Calculated properties

Ca on Hf's site next to a vacancy of O in monoclinic HfO2 (P21/c) (charge -1, spin 1/2, on the O site with 3 Hf at a mean 2.08 Å, about C1 symmetry, nucleus: O with 3 Hf at 2.04 to 2.18 Å, 3.73 Å from the atom with the most spin) was studied in PBEsol on HSE06 geometries, where its isotropic ¹⁷O hyperfine coupling a equals -7.40 MHz, its axial ¹⁷O hyperfine coupling b (A∥ = a + 2b) equals -1.20 MHz, its quadrupole coupling eQVzz/h of ¹⁷O equals 0.93 MHz and its net spin on the atom (in its Voronoi cell) equals 0.033 electrons.
Within r²SCAN on HSE06 geometries, Mg_Al–Mg_Al in θ-alumina (charge 0, spin 1, on the Al site with 6 O at a mean 1.93 Å and the Al site with 6 O at a mean 1.93 Å, about Ci symmetry, nucleus: O with 2 Al at 1.71 to 1.73 Å and 1 Mg at 1.96 Å, 2.85 Å from the atom with the most spin, mean of 2 alike) (remark: in a test radical the isotropic part was over 25% off the all-electron value) is found to have an isotropic ¹⁷O hyperfine coupling a of -3.53 MHz and an axial ¹⁷O hyperfine coupling b (A∥ = a + 2b) of -3.93 MHz.
Mg_Zr–N_O in baddeleyite (zirconia) (charge +2, spin 1/2, on the O site with 3 Zr at a mean 2.09 Å, about C1 symmetry, nucleus: O with 1 N at 1.31 Å and 2 Zr at 2.17 to 2.47 Å, 1.31 Å from the atom with the most spin) was studied in PBEsol on HSE06 geometries, where its isotropic ¹⁷O hyperfine coupling a equals -9.17 MHz, its axial ¹⁷O hyperfine coupling b (A∥ = a + 2b) equals -36.1 MHz, its quadrupole coupling eQVzz/h of ¹⁷O equals -10.7 MHz and its net spin on the atom (in its Voronoi cell) equals 0.216 electrons.
Within PBEsol on HSE06 geometries, Y_Zr–Hᵢ in ordered Hf₀.₅Zr₀.₅O₂ (Pc) (polar orthorhombic phase, Hf and Zr in alternate (001) planes, charge +1, spin 1/2, about C1 symmetry, nucleus: O with 2 Hf at 2.10 to 2.15 Å, 1 O at 2.34 Å and 1 Y at 2.40 Å, with the most spin) (remark: a lower, rearranged state exists) is found to have an isotropic ¹⁷O hyperfine coupling a of -27.5 MHz, an axial ¹⁷O hyperfine coupling b (A∥ = a + 2b) of -69.0 MHz, a quadrupole coupling eQVzz/h of ¹⁷O of -6.90 MHz and a net spin on the atom (in its Voronoi cell) of 0.454 electrons.
Ga_Si–Zr_Si in alpha-quartz silica (P3₂21) (charge 0, spin 1/2, about C1 symmetry, nucleus: O with 1 Si at 1.61 Å and 1 Ga at 1.80 Å, 2.46 Å from the atom with the most spin) was studied in r²SCAN on HSE06 geometries (remark: HSE06, which gave the structure, may spread the hole too far; in a test radical the isotropic part was over 25% off the all-electron value), where its isotropic ¹⁷O hyperfine coupling a equals -37.6 MHz and its axial ¹⁷O hyperfine coupling b (A∥ = a + 2b) equals -36.0 MHz.
Within DFT-HSE06, N_O–V_Mg in rock-salt magnesium oxide (charge -1, spin 1, about C2v symmetry, nucleus: O with 5 Mg at 1.99 to 2.06 Å, 3.05 Å from the atom with the most spin, mean of 4 alike) is found to have an isotropic ¹⁷O hyperfine coupling a of -2.45 MHz, an axial ¹⁷O hyperfine coupling b (A∥ = a + 2b) of -2.34 MHz, a quadrupole coupling eQVzz/h of ¹⁷O of 1.22 MHz, a field-gradient asymmetry η of 0.28, a net spin on the atom (in its Voronoi cell) of 0.024 electrons and a net s spin on the atom (in its PAW sphere) of 0.001 electrons.
Within PBEsol on HSE06 geometries, Ca_Y–Zr_Y in C-type yttrium oxide (charge +1, spin 1/2, on the Y site with 6 O at a mean 2.28 Å and the Y site with 6 O at a mean 2.28 Å, about C1 symmetry, nucleus: O with 3 Y at 2.24 to 2.29 Å and 1 Ca at 2.35 Å, 2.95 Å from the atom with the most spin) is found to have an isotropic ¹⁷O hyperfine coupling a of -1.67 MHz, an axial ¹⁷O hyperfine coupling b (A∥ = a + 2b) of -7.15 MHz, a quadrupole coupling eQVzz/h of ¹⁷O of 0.95 MHz and a net spin on the atom (in its Voronoi cell) of 0.047 electrons.
Within DD-PBE0 on HSE06 geometries, Zn_Ga–V_O in monoclinic gallium oxide (charge 0, spin 1/2, on the O site with 3 Ga at a mean 1.91 Å and the Ga site with 6 O at a mean 2.00 Å, about C1 symmetry, nucleus: O with 3 Ga at 1.84 to 1.95 Å, 1.85 Å from the atom with the most spin) (remark: this charge is never the stable one) is found to have an isotropic ¹⁷O hyperfine coupling a of -51.7 MHz, an axial ¹⁷O hyperfine coupling b (A∥ = a + 2b) of -10.5 MHz, a quadrupole coupling eQVzz/h of ¹⁷O of 6.69 MHz and a net spin on the atom (in its Voronoi cell) of 0.064 electrons.